Formula  Symmetry  System  Functional  Remark  Result
Ge  -  S substitutional, global-minimum configuration found for each charge state  r2SCAN meta-GGA  -  one third of the trace of the isotropic elastic dipole tensor, Tr(P)/3, in the +2 charge state with the Fermi energy at the valence-band edge (positive if the defect expands the lattice) 2.2 eV
Ga1 Sb1  -  vacancy on the Ga sublattice, global-minimum configuration found for each charge state  r2SCAN meta-GGA  not checked against measurements  one third of the trace of the isotropic elastic dipole tensor, Tr(P)/3, in the -3 charge state with the Fermi energy at the valence-band edge (positive if the defect expands the lattice) -6.8 eV
zinc-blende CdTe  F-43m  Zn on Cd's site, in its lowest form at each charge  r2SCAN meta-GGA  not checked against measurements  isotropic elastic dipole in charge state 0 (positive for lattice expansion) -3.7 eV
Nb  Im-3m  Be on Nb's site  DFT (PBEsol)  this method missed its lab check  elastic dipole P, with P_ij = P δ_ij (positive for expansion of the host) -8.0 eV
cubic BAs  -  Ge atom occupying a B lattice site, global-minimum configuration found for each charge state  HSE06 hybrid DFT  not checked against measurements  isotropic elastic dipole in charge state 0 (positive for lattice expansion) 14.1 eV
As1 Ga1  -  Bi atom occupying a Ga lattice site, global-minimum configuration found for each charge state  r2SCAN meta-GGA  -  isotropic elastic dipole in charge state 0 (positive for lattice expansion) 10.9 eV
CaF2  Fm-3m  interstitial Ti, in the lowest form on its migration path  HSE06 hybrid DFT  the supercell may bias an open shell's anisotropy; not checked against measurements  one third of the trace of the isotropic elastic dipole tensor, Tr(P)/3, in the +2 charge state with the Fermi energy at the valence-band edge (positive if the defect expands the lattice) 8.9 eV
In1 P1  -  Tc atom occupying an In lattice site, global-minimum configuration found for each charge state  HSE06 hybrid DFT  -  isotropic elastic dipole in charge state 0 (positive for lattice expansion) -6.8 eV
C  Fd-3m  Pd on C's site, in its lowest form at each charge  HSE06 hybrid DFT  -  one third of the trace of the isotropic elastic dipole tensor, Tr(P)/3, in the -1 charge state with the Fermi energy at the valence-band edge (positive if the defect expands the lattice) 39.0 eV